{"formula": "BaAgP", "sg": "P-6m2, #187", "xc": "r²SCAN+rVV10", "band gap pressure coefficient [meV/GPa]": -1.9, "calculated band-gap deformation potential dE_g/d ln V [eV]": 0.11, "calculated slope of the minimum direct gap vs. ln(V/V_0) [eV]": -3.32, "K [GPa]": 57.8}
{"formula": "ammonium lithium monofluorophosphate", "sg": "P21/c, #14", "xc": "r²SCAN+rVV10", "band gap pressure coefficient [meV/GPa]": 129, "calculated band-gap deformation potential dE_g/d ln V [eV]": -5.90, "calculated slope of the minimum direct gap vs. ln(V/V_0) [eV]": -5.90, "K [GPa]": 45.7}
{"formula": "K2IrCl5·H2O", "sg": "Pnma, #62", "xc": "r²SCAN", "band gap pressure coefficient [meV/GPa]": -61.4, "calculated band-gap deformation potential dE_g/d ln V [eV]": 1.08, "calculated slope of the minimum direct gap vs. ln(V/V_0) [eV]": 1.09, "K [GPa]": 17.5}
{"formula": "Mn(BF4)2", "sg": "Pnma", "xc": "r²SCAN+U", "band gap pressure coefficient [meV/GPa]": -42.5, "calculated band-gap deformation potential dE_g/d ln V [eV]": 1.70, "calculated slope of the minimum direct gap vs. ln(V/V_0) [eV]": 1.71, "log-log slope of magnetic moment versus volume": 0.00, "K [GPa]": 40.1}
{"formula": "potassium yttrium diphosphate", "sg": "Cmcm, #63", "xc": "r²SCAN", "band gap pressure coefficient [meV/GPa]": 86.4, "calculated band-gap deformation potential dE_g/d ln V [eV]": -3.36, "calculated slope of the minimum direct gap vs. ln(V/V_0) [eV]": -3.36, "K [GPa]": 38.8}
{"formula": "Sr2WO5", "sg": "Pnma, #62", "xc": "r²SCAN", "band gap pressure coefficient [meV/GPa]": 9.2, "calculated band-gap deformation potential dE_g/d ln V [eV]": -0.93, "calculated slope of the minimum direct gap vs. ln(V/V_0) [eV]": -1.06, "K [GPa]": 102}
{"formula": "BaFeMo2O8", "sg": "C2/m", "xc": "r²SCAN+U", "band gap pressure coefficient [meV/GPa]": -53.6, "calculated band-gap deformation potential dE_g/d ln V [eV]": 3.22, "calculated slope of the minimum direct gap vs. ln(V/V_0) [eV]": 3.13, "log-log slope of magnetic moment versus volume": -0.04, "K [GPa]": 60.1}
{"formula": "Ba2SmNbO6", "sg": "Fm-3m", "xc": "r²SCAN", "remark": "4f levels left out", "band gap pressure coefficient [meV/GPa]": 17.9, "calculated band-gap deformation potential dE_g/d ln V [eV]": -2.59, "calculated slope of the minimum direct gap vs. ln(V/V_0) [eV]": -2.51, "K [GPa]": 145}
{"formula": "α-lanthanum disulphide", "xc": "r²SCAN", "band gap pressure coefficient [meV/GPa]": -50.7, "calculated band-gap deformation potential dE_g/d ln V [eV]": 3.67, "calculated slope of the minimum direct gap vs. ln(V/V_0) [eV]": 3.63, "K [GPa]": 72.5}
{"formula": "BaPdRhO6", "sg": "P312, #149", "xc": "r²SCAN", "band gap pressure coefficient [meV/GPa]": -1.5, "calculated band-gap deformation potential dE_g/d ln V [eV]": 0.14, "calculated slope of the minimum direct gap vs. ln(V/V_0) [eV]": -0.09, "log-log slope of magnetic moment versus volume": 0.18, "K [GPa]": 92.1}
{"formula": "CsRb2SiF7", "sg": "P4/mbm, #127", "xc": "r²SCAN", "band gap pressure coefficient [meV/GPa]": 153, "calculated band-gap deformation potential dE_g/d ln V [eV]": -4.66, "calculated slope of the minimum direct gap vs. ln(V/V_0) [eV]": -4.66, "K [GPa]": 30.5}
{"formula": "Sr3NbAs3O", "sg": "Pnma, #62", "xc": "r²SCAN+rVV10", "band gap pressure coefficient [meV/GPa]": -15.2, "calculated band-gap deformation potential dE_g/d ln V [eV]": 0.74, "calculated slope of the minimum direct gap vs. ln(V/V_0) [eV]": 0.75, "K [GPa]": 48.5}
{"formula": "CaSc2S4", "sg": "Pnma, #62", "xc": "r²SCAN", "band gap pressure coefficient [meV/GPa]": -35.4, "calculated band-gap deformation potential dE_g/d ln V [eV]": 2.71, "calculated slope of the minimum direct gap vs. ln(V/V_0) [eV]": 2.71, "K [GPa]": 76.5}
{"formula": "Sr2LuNbO6", "sg": "P21/c, #14", "xc": "r²SCAN", "band gap pressure coefficient [meV/GPa]": -2.8, "calculated band-gap deformation potential dE_g/d ln V [eV]": 0.43, "calculated slope of the minimum direct gap vs. ln(V/V_0) [eV]": 0.43, "K [GPa]": 154}
{"formula": "beta-magnesium molybdate", "xc": "r²SCAN", "band gap pressure coefficient [meV/GPa]": -10.2, "calculated band-gap deformation potential dE_g/d ln V [eV]": 0.94, "calculated slope of the minimum direct gap vs. ln(V/V_0) [eV]": 0.62, "K [GPa]": 91.7}
{"formula": "Sr2Fe3O3Se2", "sg": "Pbam, #55", "xc": "r²SCAN", "band gap pressure coefficient [meV/GPa]": -26.2, "calculated band-gap deformation potential dE_g/d ln V [eV]": 2.05, "calculated slope of the minimum direct gap vs. ln(V/V_0) [eV]": 1.98, "log-log slope of magnetic moment versus volume": 0.10, "K [GPa]": 78.3}
{"formula": "Cd(N2H5)2(SO4)2", "sg": "P-1", "xc": "r²SCAN+rVV10", "band gap pressure coefficient [meV/GPa]": 64.9, "calculated band-gap deformation potential dE_g/d ln V [eV]": -2.59, "calculated slope of the minimum direct gap vs. ln(V/V_0) [eV]": -4.33, "K [GPa]": 39.9}
{"formula": "Zn4B6O12Se", "sg": "I-43m, #217", "xc": "r²SCAN", "band gap pressure coefficient [meV/GPa]": 37.8, "calculated band-gap deformation potential dE_g/d ln V [eV]": -7.21, "calculated slope of the minimum direct gap vs. ln(V/V_0) [eV]": -7.21, "K [GPa]": 191}
{"formula": "TlSbTe2", "sg": "R-3m", "xc": "r²SCAN+rVV10", "band gap pressure coefficient [meV/GPa]": -87.8, "calculated band-gap deformation potential dE_g/d ln V [eV]": 3.07, "calculated slope of the minimum direct gap vs. ln(V/V_0) [eV]": 3.07, "K [GPa]": 35.0}
{"formula": "Y3O4Br", "sg": "Cmcm, #63", "xc": "r²SCAN", "band gap pressure coefficient [meV/GPa]": 28.7, "calculated band-gap deformation potential dE_g/d ln V [eV]": -3.21, "calculated slope of the minimum direct gap vs. ln(V/V_0) [eV]": -3.21, "K [GPa]": 112}
{"formula": "Ba3Sb2O6", "sg": "P-1", "xc": "r²SCAN", "band gap pressure coefficient [meV/GPa]": -40.5, "calculated band-gap deformation potential dE_g/d ln V [eV]": 1.77, "calculated slope of the minimum direct gap vs. ln(V/V_0) [eV]": 2.56, "K [GPa]": 43.6}
{"formula": "BaNbVO6", "sg": "P3, #143", "xc": "r²SCAN", "band gap pressure coefficient [meV/GPa]": -11.8, "calculated band-gap deformation potential dE_g/d ln V [eV]": 0.95, "calculated slope of the minimum direct gap vs. ln(V/V_0) [eV]": 0.64, "K [GPa]": 79.9}
{"formula": "BaMgTe2O7", "sg": "Ama2, #40", "xc": "r²SCAN", "band gap pressure coefficient [meV/GPa]": 51.5, "calculated band-gap deformation potential dE_g/d ln V [eV]": -3.93, "calculated slope of the minimum direct gap vs. ln(V/V_0) [eV]": -3.96, "K [GPa]": 76.3}
{"formula": "Tl2CdCl4", "sg": "Pbam, #55", "xc": "r²SCAN+rVV10", "band gap pressure coefficient [meV/GPa]": -248, "calculated band-gap deformation potential dE_g/d ln V [eV]": 5.50, "calculated slope of the minimum direct gap vs. ln(V/V_0) [eV]": 5.65, "K [GPa]": 22.2}